Simulation summary

HSE06 ΔSCF run on SiO2/GaN (polar faces), added Ge atom (bonded to 3 N at 1.99 to 2.08 Å; 0.4 Å into the GaN from the interface at the Ga face (0001) of GaN) at a Ga dangling bond (backed by three N) with Ge in place of the Ga (charge 0; 0.4 Å into the GaN from the interface at the Ga face (0001) of GaN) in a stack (remark: atoms' shifts narrowly missed their lab check; one small model of the interface) finished: Ge 2p core-electron binding energy shift (ΔCEBE) from gas-phase GeH4 (vacuum-level reference) to the solid (GaN VBM reference) = -9.26 eV